DFT results

[HSE06] S2 Se1 Y2 (space group Immm), lattice fixed to that of Sc2S2Se: calculated lowest direct band-gap energy E_dir = 2.651 eV
[HSE12s] Au1 C1 Cr1 Sc2 (space group P4/mmm), at a pressure of 4 GPa (remark: without LO-TO splitting): highest phonon wavenumber at q = 0 (without LO–TO splitting) = 762 1/cm